{"compound": "SnSi11", "space_group": "Cm", "method": "r²SCAN", "hole mass (harmonic mean over directions) [m_e]": 0.214}
{"compound": "Sn2HfTiO6", "space_group": "Pmm2", "method": "PBE", "remark": "doubtful", "hole mass (harmonic mean over directions) [m_e]": 0.515}
{"compound": "Zr2CoAuSn2", "space_group": "R3m", "method": "PW91", "hole mass (harmonic mean over directions) [m_e]": 0.512}
{"compound": "NaPbZrNbO6", "space_group": "F-43m", "method": "PBE", "remark": "doubtful", "hole mass (harmonic mean over directions) [m_e]": 1.680}
{"compound": "InGaCdO4", "space_group": "R3m", "system": "[1-100], [11-20] shear strain component = +6.75%", "method": "PBE", "remark": "doubtful", "hole mass (harmonic mean over directions) [m_e]": 0.897}
{"compound": "zirconium dioxide (ZrO2)", "space_group": "P42/nmc", "system": "under uniaxial strain of +1% in the [001] direction", "method": "PBE", "remark": "doubtful", "hole mass (harmonic mean over directions) [m_e]": 1.307}
{"compound": "Na6Cl5Br", "space_group": "Cmmm", "system": "-1.5% biaxial strain in the (010) plane", "method": "LDA", "hole mass (harmonic mean over directions) [m_e]": 1.223}
{"compound": "Li3SiC2", "space_group": "Imm2", "method": "PBE", "remark": "doubtful", "hole mass (harmonic mean over directions) [m_e]": 1.046}
{"compound": "wurtzite zinc selenide", "space_group": "P63mc", "system": "under biaxial strain of -1.5% in the (0001) plane", "method": "GLLB-SC", "hole mass (harmonic mean over directions) [m_e]": 0.312, "lab value": "unstrained ZnSe (F-43m): hole mass 0.6 m_e (density-of-states)"}
{"compound": "Mg2Cd4S3Se3", "space_group": "P3m1", "system": "at 2 GPa", "method": "WC", "hole mass (harmonic mean over directions) [m_e]": 0.374}
{"compound": "Hf3ZrO8", "space_group": "P-42m", "method": "PBE", "remark": "doubtful", "hole mass (harmonic mean over directions) [m_e]": 1.293}
{"compound": "NaAg3I4", "space_group": "P-43m", "method": "PBEsol", "hole mass (harmonic mean over directions) [m_e]": 0.520, "shear modulus (Hill average) [GPa]": 3.79, "Young's modulus (Hill average) [GPa]": 10.83, "elastic constant C11 [GPa]": 28.89, "elastic constant C12 [GPa]": 23.89}
{"compound": "SnSiO4", "space_group": "Cmmm", "system": "cell parameters taken from GeSiO4", "method": "vdW-DF-cx", "hole mass (harmonic mean over directions) [m_e]": 1.259}
{"compound": "LiAuClI", "space_group": "Pmm2", "method": "PBE+D3", "remark": "doubtful", "hole mass (harmonic mean over directions) [m_e]": 0.504}
{"compound": "BaPO3", "space_group": "P21/c", "system": "under uniaxial strain of +3% in the [100] direction", "method": "AM05", "hole mass (harmonic mean over directions) [m_e]": 3.166}
{"compound": "AlPb2TaO6", "space_group": "Pmm2", "system": "cell parameters taken from ScPb2TaO6", "method": "PBEsol", "remark": "doubtful", "hole mass (harmonic mean over directions) [m_e]": 0.650}